Calculations on the reaction TaH3Cp2* + H* → TaH2Cp2* + H2* on N-terminated ε-TaN(10-11) with optB88-vdW//rev-vdW-DF2 (remark: the same calculation in rev-vdW-DF2 missed its lab check; an adsorbate's ring lies on the surface, and has nearly left its metal; the barrier may be far too high, as the path may not begin at the reactant's lowest pose; no saddle, and the path may rise further; a reactant or product has no intact minimum) yield an energy barrier of the proposed pathway from the isolated adsorbed reactants of 2.87 eV. With hybrid DFT (HSE06), we obtain for Sc on Al's site in a stack of amorphous Al2O3 between Mo(110) electrodes with 6.2 more O per nm² (2.4 Å off the electrode's outermost plane at interface 1, site: 5 O, 8.9×10¹³ per cm²) (remark: one site in one model) a ΔN_Bader of the electrode due to the defect (positive for electrons gained) of 0.05 and a scandium Bader charge of 2.07 e. Calculations on an O atom (bonded to 2 In, 1 Ga and 1 Zn at 1.96 to 2.47 Å) in amorphous InGaZnO4 (cooled at 3 K/ps) (defect-free, quenched sample 6) with LAK on r2SCAN geometries (remark: such values missed their lab check; a learned potential made the glass) yield a ¹⁷O quadrupolar coupling constant C_Q of 5.22 MHz. Calculations on TaF5 adsorbed at the bare (-111) face of monoclinic HfO2 (coverage 0.76 per nm², reacted: split into TaF4 (on Hf and O) and F (on Hf), 1 Ta-F bond opened) with HSE06-D3//r2SCAN+rVV10 (remark: not checked against measurements; counts from the monomer, though the vapour can be largely dimers; other products may be lower) yield an adsorption energy of the reacted state relative to the gas-phase molecule (negative if exothermic) of -4.07 eV. With DFT (r2SCAN), we obtain for a Zn atom (neighbours O at 1.91, 1.92, 2.11 and 2.13 Å; nearest metal Ga at 2.88 Å; 3.93 Å from the defect) at an O vacancy (charge +2; the missing O was bonded to 1 In, 1 Ga and 2 Zn; nearest metals Zn at 2.2 Å, Ga at 2.3 Å, Zn at 2.4 Å, In at 2.6 Å and Zn at 3.4 Å) in amorphous phase of In-Ga-Zn-O with 2:1:3 cation stoichiometry (remark: not checked against measurements; a learned potential made the glass; without the cell's charged background, about 0.2 eV higher per unit of positive charge; with the core hole its sign may differ) a Zn 1s binding energy shift in the initial-state approximation, relative to the Zn mean in the pristine film of 0.04 eV and an initial-state ΔBE(Zn 1s) vs. the same atom without the defect of 0.59 eV. With r2SCAN+rVV10, we obtain for an individual Al atom on the (100) surface of Nb a distance to the closest Nb atom at the energetically most favorable site of 2.74 Å, an adatom z coordinate at its ground-state site, with the clean surface's topmost atom at z = 0 of 1.48 Å, a net atomic charge from Bader analysis at the most stable site of -0.10 e and a Hirshfeld spin moment (absolute value) of the adsorbed atom at its global-minimum adsorption site of 0.00 μ_B. Calculations on randomly located oxygen interstitial defects (O_i) in cobalt aluminide (space group Pm-3m, no. 221) (6.1 per 100 host sites, ferromagnetic initial configuration) with r2SCAN on PBEsol geometries (remark: the interstitials may not be on their most stable site; not fully relaxed; this functional tends to overestimate metals' moments) yield a DOS at EF of 0.31 states/(eV atom). With PBEsol on HSE06 geometries, we obtain for W on Al's site in wurtzite AlN (space group P63mc) (charge 0, spin 3/2, about Cs symmetry, nucleus: Al with 4 N at 1.86 to 1.90 Å, 3.31 Å from the atom with the most spin, mean of 2 alike) (remark: the ground state is unsure; the isotropic part lacks core polarization) a ²⁷Al isotropic hyperfine coupling constant of 8.48 MHz and a ²⁷Al anisotropic hyperfine constant b (A∥ = a + 2b) of 0.49 MHz. With HSE06-D3(BJ)//r2SCAN+rVV10, we obtain for the etch step (*O)SiF3 + HF(g) + NH3(g) → *OH + NH3(g) + SiF4(g) (HF breaking the last Si-O back bond, with NH3 as the proton's relay; once the site has reacted with 1 HF) on hydroxylated low-quartz SiO2(0001) with 9.7 geminal Si-OH per nm² (1.44 nm² surface cell) (remark: not checked against measurements) an energy of reaction between the separated reactants and the separated products of -0.24 eV, a reaction energy from the separated reactants to the adsorbed products, before desorption of -1.32 eV and a desorption energy of the two gaseous products together of 1.08 eV. Calculations on the reaction Ir(EtCp)(cod)* → Ir(cyclo[CCH2CH2CHCHCH2CH2CH])(EtCp)* + H* on Ir(111) precovered with 3.7 CO per nm² (1.61 nm² cell, cod: 1,5-cyclooctadiene) with harmonic transition-state theory on optB88-vdW//rev-vdW-DF2 (remark: the same calculation in rev-vdW-DF2 missed its lab check on clean surfaces' barriers; may be too fast, as any rise to the separated fragments isn't counted) yield a log10 k_fwd (s⁻¹) at 200 °C of 7.6, a log10 k_fwd (s⁻¹) at 300 °C of 8.5 and a log10 k_fwd (s⁻¹) at 400 °C of 9.2. With r2SCAN+rVV10, we obtain for the band of the symmetric C-H stretch of CH3 bonded to Ga (one mode per cell) at the reacting site after the step GaMe3 → GaMe2* + Me* on clean Mo(110) surface (cell area 1.1 nm²) (remark: not checked against measurements; the product may have lower forms) an IR intensity per cell from the dynamic dipole normal to the surface of 10 km/mol. With RPBE on rescaled r2SCAN geometries, we obtain for cleavage through a sheet of Pd on Cu sites in the (100) plane of Cu (space group Fm-3m) (3.92 Pd per nm² or 1 per 4 primitive cells of the plane, neutral cell, cut between atomic planes 1.79 Å apart) (remark: the same calculation in r2SCAN missed its lab check) a change in relaxed work of separation per Pd atom (bulk-to-surface segregation energy, negative if embrittling) of -0.03 eV and a relative change in relaxed work of separation with respect to the pure crystal of -0.8 %.